* InGa2Te3 [C2/m]: rev-vdW-DF2 electron band mass 0.13 m_0
* (100)-oriented Zr<sub>2</sub>Ni<sub>2</sub>Sn surface [#136], 3.5 Å thin film: r²SCAN+rVV10 E<sub>vac</sub> − E<sub>F</sub> 3.78 eV
* Cs<sub>2</sub>ZnSnTe<sub>2</sub>Se<sub>2</sub> [#5]: r2SCAN cell volume per atom 36.2 Å^3/atom
* Ga<sub>4</sub>Al<sub>3</sub>P<sub>3</sub>As<sub>4</sub> [#8], mercury on the aluminum site (next to 2 As and 2 P), sublattice concentration 1/6: mBEEF (remark: doubtful) total spin magnetic moment of the cell 0.445 μ_B, largest local magnetic moment (spin contribution) 0.049 μ_B
* CaZn<sub>3</sub>RuO<sub>6</sub> [#167]: r2SCAN cell volume per atom 12.1 Å^3/atom
* (001)-oriented KBr<sub>3</sub> surface [#2], 21.0 Å thin film: HSE06 calculated band gap E<sub>g</sub> 2.69 eV
* RbK2IrH6 [Fm-3m], neutral hydrogen monovacancy, 30-atom supercell, referenced to the pure elements: LDA (remark: doubtful: it includes the strain energy of another functional's geometry) defect formation enthalpy ΔH<sub>f</sub> 2.01 eV
* ordered Sc<sub>1.5</sub>Al<sub>1.5</sub>NO<sub>3</sub> [#12], tin on the scandium site (4-fold site), sublattice concentration 1/6: PBEsol (remark: doubtful) total spin magnetic moment of the cell 0.125 μ_B, largest local magnetic moment (spin contribution) 0.018 μ_B
* CaMnIn<sub>4</sub>Se<sub>8</sub> [#160], silicon on the indium site (6-fold site), sublattice concentration 1/8: r2SCAN average DOS within approximately ±0.4 eV of the Fermi level 0.104 states/eV per atom, spin polarization near the Fermi level 0.62 %, total spin magnetic moment of the cell 9.905 μ_B, largest local magnetic moment (spin contribution) 4.509 μ_B
* Ca2Pt2Ga [P-1]: HSEsol average DOS within approximately ±0.4 eV of the Fermi level 0.270 states/eV per atom
* (010)-oriented Ag<sub>2</sub>In surface [#62], 4.2 Å thin film: HSE06 calculated band gap E<sub>g</sub> 0.00 eV
* ordered Hf<sub>0.5</sub>Zr<sub>0.5</sub>SnS<sub>4</sub> [#12]: optB88-vdW (remark: doubtful: the gap is so narrow that the bands may be inverted) electron band mass 0.18 m_0
* (001)-oriented YScIr surface [#62], 17.1 Å thin film: PBEsol average DOS within approximately ±0.2 eV of the Fermi level 1.006 states/eV per atom
* Sb2AsSe2 [C2/m]: HSE06+D3 average layer-to-layer distance 5.504 Å
* (110)-oriented TiHfCN surface [#123], 6.6 Å thin film: r2SCAN surface formation energy 1.70 J m-2
* Mo<sub>2</sub>W<sub>2</sub>Pd<sub>7</sub>Pt [#25]: LDA calculated band gap E<sub>g</sub> 0.00 eV
* TaPd<sub>2</sub> [#69]: LDA average DOS within approximately ±0.4 eV of the Fermi level 0.560 states/eV per atom
* (100)-oriented MgPd<sub>8</sub> surface [#139], 8.3 Å thin film: EAM (force field) surface formation energy 1.74 J m-2
* SrZrO<sub>3</sub> [#62], molybdenum on the zirconium site, 25% Mo doping: r2SCAN (remark: doubtful: differences from other cells or methods may come from unequal k-meshes, smearings or other settings) largest local magnetic moment (spin contribution) 1.197 μ_B
* (010)-oriented CuCdAlTe<sub>3</sub> surface [#8], 6.5 Å thin film: HSE06 calculated band gap E<sub>g</sub> 1.60 eV
* Sr<sub>4</sub>HgPb<sub>2</sub> [#166], scandium on the strontium site (7-fold site), sublattice concentration 1/16: MS-B86bl (remark: doubtful: it includes the strain energy of another functional's geometry) substitutional energy 1.12 eV
* (110)-oriented Rb<sub>2</sub>KCoH<sub>6</sub> surface [#225], 5.9 Å thin film: HISS calculated minimum direct energy gap 3.659 eV
* LiCuIn<sub>2</sub>Se<sub>4</sub> [#121], neutral vacant indium site, supercell size: 32 atoms: r2SCAN total spin magnetic moment of the cell 2.956 μ_B, largest local magnetic moment (spin contribution) 0.236 μ_B
* Nb<sub>5</sub>IrRh<sub>4</sub> [#123]: LDA average DOS within approximately ±0.2 eV of the Fermi level 0.836 states/eV per atom